Calculations on cubic Sr2NiMoO6 with DFT (PBEsol) yield a lattice parameter along the a axis of 7.805 Å, a density of 5.949 g/cm3 and a ⟨dNN⟩ of 2.087 Å. Calculations on Al2 Ga1 in P-3m1 (-1.2% biaxial strain in the (0001) plane) with DFT (PBEsol) yield a lattice parameter along the a axis of 2.830 Å. Calculations on L10 PdFe (no spin) with DFT (PBEsol) yield a lattice parameter along the a axis of 2.600 Å, a unit cell dimension c of 3.634 Å, a density of 10.96 g/cm3 and a ⟨dNN⟩ of 2.585 Å. Experiment gives PdFe (L1_0, P4/mmm) a = 2.73, c = 3.73 Å (small primitive tetragonal cell). Calculations on Fe1 O6 Sr2 Ti1 in Fm-3m with r2SCAN meta-GGA yield a lattice parameter along the a axis of 7.687 Å, a density of 5.483 g/cm3, a ⟨dNN⟩ of 2.062 Å, a minimum first-shell coordination distance d_min of O of 1.890 Å and a longest O–neighbour distance in the first coordination sphere of 1.953 Å. Calculations on NbWS2Se2 in P-6m2 (at 0.5 GPa) with PBE+D3(BJ) yield a lattice parameter along the a axis of 3.267 Å, a unit cell dimension c of 12.31 Å, a density of 7.277 g/cm3, a ⟨dNN⟩ of 2.497 Å, a minimum first-shell coordination distance d_min of S of 2.432 Å and a longest S–neighbour distance in the first coordination sphere of 2.432 Å. With DFT (PBEsol), we obtain for ordered AlP0.5As0.5 in R3m (+0.5% biaxial strain in the (0001) plane) a lattice parameter along the a axis of 3.961 Å, a unit cell dimension c of 19.26 Å, a density of 3.042 g/cm3, a ⟨dNN⟩ of 2.397 Å, a minimum first-shell coordination distance d_min of Al of 2.372 Å and a longest Al–neighbour distance in the first coordination sphere of 2.457 Å. With r2SCAN meta-GGA, we obtain for Hf1 N3 Zr2 in P-3m1 (+0.5% uniaxial strain along [11-20]) a lattice parameter along the a axis of 3.168 Å, a unit cell dimension c of 16.39 Å, a density of 9.360 g/cm3, a ⟨dNN⟩ of 2.273 Å, a minimum first-shell coordination distance d_min of N of 2.257 Å and a longest N–neighbour distance in the first coordination sphere of 2.306 Å. With DFT (PBEsol), we obtain for Co4 Cu2 Ni1 Pt1 in P2/m a lattice parameter along the a axis of 4.306 Å, a lattice parameter b of 2.557 Å, a unit cell dimension c of 8.410 Å, a density of 11.26 g/cm3, a ⟨dNN⟩ of 2.475 Å and a conventional unit-cell parameter β of 100.8 deg. Calculations on C5 Ti8 in R-3m (+3% biaxial strain in the (0001) plane) with r2SCAN meta-GGA yield a lattice parameter along the a axis of 6.311 Å, a unit cell dimension c of 14.63 Å, a density of 4.372 g/cm3, a ⟨dNN⟩ of 2.140 Å, a minimum first-shell coordination distance d_min of C of 2.126 Å and a longest C–neighbour distance in the first coordination sphere of 2.211 Å. In the lab, unstrained C5 Ti8 (trigonal ordered, R-3m) shows a = 6.115, c = 14.9 Å. With DFT (PBEsol), we obtain for a sheet of Se2 W1 (+6% uniaxial strain in its plane, at right angles to a shortest lattice vector) a lattice parameter along the a axis of 3.201 Å, a lattice parameter b of 6.229 Å, a ⟨dNN⟩ of 2.534 Å, a geometric thickness (center to center of the outermost atoms) of 3.719 Å, a minimum first-shell coordination distance d_min of W of 2.498 Å and a longest W–neighbour distance in the first coordination sphere of 2.848 Å. Calculations on AgNa4Cl5 in Immm (-3% biaxial strain in the (001) plane) with DFT (PBEsol) yield a lattice parameter along the a axis of 3.832 Å, a lattice parameter b of 5.394 Å, a unit cell dimension c of 20.13 Å, a density of 3.010 g/cm3, a ⟨dNN⟩ of 2.697 Å and a minimum first-shell coordination distance d_min of Cl of 2.697 Å. Calculations on ordered Hf0.6Zr0.4STe in P3m1 with r²SCAN+D3(BJ) yield a lattice parameter along the a axis of 3.790 Å, a unit cell dimension c of 31.84 Å, a density of 6.357 g/cm3, a ⟨dNN⟩ of 2.682 Å, a minimum first-shell coordination distance d_min of Te of 2.848 Å and a longest Te–neighbour distance in the first coordination sphere of 2.907 Å.